Within r²SCAN, the (20-1) facet of CuGaGeSiAsP3 in P1 is found to have a surface formation energy of 0.94 J/m².
The (011) surface of MgGa4Se7 in Imm2 was studied in r²SCAN, where its surface formation energy equals 0.38 J/m².